Computed values

hexagonal gallium nitride, Fe(Ga)-Zn(Ga) associate, net spin 4 μB at charge 0 and 5 μB at charge -1, in a metastable form at charge 0 | r2SCAN meta-GGA (remark: such energies were too low in their lab check) | vertical emission energy for recombination of a conduction band electron with the defect in charge state 0 1.35 eV | Franck-Condon photoionization energy for electron release from charge -1 2.09 eV | vertical transition energy for radiative hole capture, initial charge state -1 0.27 eV | vertical photoionisation energy for hole release from charge state 0 1.02 eV
wurtzite AlN in P63mc, vacancy of Al next to a vacancy of N, net spin 1 μB at charge +1 and 0 μB at charge 0, in a metastable form at charge 0 | HSE06 hybrid DFT (remark: such energies were too low in their lab check) | vertical emission energy for recombination of a conduction band electron with the defect in charge state +1 3.07 eV | Franck-Condon photoionization energy for electron release from charge 0 4.56 eV | vertical transition energy for radiative hole capture, initial charge state 0 1.03 eV | vertical photoionisation energy for hole release from charge state +1 2.53 eV
m-hafnium oxide, v(O)-v(O) associate, on the O site with 4 Hf neighbours at a mean 2.20 Å and the O site with 3 Hf neighbours at a mean 2.08 Å, net spin 1 μB at charge +1 and 0 μB at charge 0 | DD-r2SCAN (remark: the host also self-traps holes; such values missed their lab check) | vertical transition energy for radiative hole capture, initial charge state 0 3.87 eV | vertical photoionisation energy for hole release from charge state +1 5.45 eV
beta-Ga2O3 in C2/m, Co on Ga's site, on the Ga site with 6 O neighbours at a mean 2.00 Å, net spin 1 μB at charge +1 and 0 μB at charge 0 | HISS (remark: the spin is unsure; such values missed their lab check) | vertical emission energy for recombination of a conduction band electron with the defect in charge state +1 3.48 eV | Franck-Condon photoionization energy for electron release from charge 0 4.99 eV
HZO (HfZrO4) in #7, F(O)-H(i) associate, on the O site with 1 Hf + 2 Zr neighbours at a mean 2.11 Å, net spin 1 μB at charge +1 and 0 μB at charge 0, in a metastable form at charge +1 | HSE06 hybrid DFT (remark: one charge is never the lowest (negative U); the host also self-traps holes; such energies were too low in their lab check) | vertical transition energy for radiative hole capture, initial charge state 0 0.38 eV | vertical photoionisation energy for hole release from charge state +1 3.84 eV
theta-Al2O3 in C2/m, vacancy of Al, on the Al site with 4 O neighbours at a mean 1.77 Å, net spin 3 μB at charge +2 and 2 μB at charge +1 | DD-r2SCAN (remark: the same atoms are lower as another defect; the spin is unsure; such values missed their lab check) | vertical emission energy for recombination of a conduction band electron with the defect in charge state +2 5.68 eV | vertical photoionisation energy for hole release from charge state +2 2.97 eV
m-zirconia, La(Zr), net spin 1 μB at charge 0 and 0 μB at charge -1 | HSE06 hybrid DFT (remark: the same atoms are lower as another defect; such energies were too low in their lab check) | vertical emission energy for recombination of a conduction band electron with the defect in charge state 0 2.94 eV
β-silicon nitride in #176, v(N)-H(i) associate, on the N site with 3 Si neighbours at a mean 1.73 Å, net spin 0 μB at charge 0 and 1 μB at charge -1, in a metastable form at charge -1 | r2SCAN meta-GGA (remark: one charge is never the lowest (negative U); such energies were too low in their lab check) | vertical emission energy for recombination of a conduction band electron with the defect in charge state 0 0.10 eV | Franck-Condon photoionization energy for electron release from charge -1 1.68 eV | vertical transition energy for radiative hole capture, initial charge state -1 3.31 eV | vertical photoionisation energy for hole release from charge state 0 4.88 eV